First-principles data

- Ir(cyclo[CH2CH2CHCHCH2CHCHCH])(EtCp) at Ir(100): RPBE//rev-vdW-DF2 (remark: the same calculation in rev-vdW-DF2 missed its lab check; an adsorbate's ring lies on the surface, and has nearly left its metal) formation energy referenced to solid Ir and gas-phase CH4 and H2 16.78 eV